Task: estimate the DFT (r2SCAN) result for WSiC2 [#156] (remark: doubtful: it includes the strain energy of another functional's geometry).
Answer: formation energy per atom 0.2 eV per atom

Q: What does DFT-PBEsol give for Zn2In2O5 [#194]?
A: The formation energy per atom is -1.5 eV per atom.

Task: estimate the DFT-PBEsol result for TiMoN2 [#194].
Answer: formation energy per atom -1.1 eV per atom

Q: What does DFT-PBE give for Ta3Sn [#194] (remark: doubtful: it includes the strain energy of another functional's geometry)?
A: The formation energy per atom is 0.1 eV per atom.

Task: estimate the DFT-PBEsol result for HfZrTi2O8 [#21].
Answer: formation energy per atom -3.3 eV per atom

Task: estimate the DFT (LDA) result for AuAg2Sn3 [#65].
Answer: formation energy per atom 0.0 eV per atom

Task: estimate the r²SCAN+D3(BJ) result for WMoSSe3 [#156].
Answer: formation energy per atom -0.8 eV per atom

Q: What does PBE+U give for NaMn3O2F6 [P21/c]?
A: The formation energy per atom is -2.6 eV per atom.